Simulation summary

## copper(I) tetrafluoroborate (CuBF$_{4}$) (No. 63)
RPBE results
remark: doubtful
directionally averaged hole effective mass (harmonic mean): 8.128 m_0

## FeWS3Se (P3m1, No. 156), at 0.5 GPa
rev-vdW-DF2 results
theoretical band gap: 0.00 eV